{"compound": "MgSc2B6", "space_group": "P6/mmm", "system": "(10-10) surface, 18.6 Å film", "method": "HSE06", "remark": "doubtful: it includes the strain energy of another functional's geometry", "surface energy per unit area [J/m2]": 3.12}
{"compound": "monoclinic LiMnF4(110)", "space_group": "P2_1/c", "system": "8.5-Å-thick slab", "method": "r2SCAN+rVV10", "conduction band minimum below the vacuum level [eV]": 5.41}
{"compound": "triclinic ordered Al0.1In0.3Ga0.6P", "space_group": "P1", "method": "PBEsol", "hole effective mass (harmonic mean over directions) [mₑ]": 0.237, "In2Ga3P5–Al2Ga3P5 mixing energy (Imm2 endmembers as reference) [meV/atom]": 0.197}
{"compound": "tetragonal YZrN2", "space_group": "P4/mmm", "method": "r2SCAN", "ΔHf [eV/atom]": -1.93}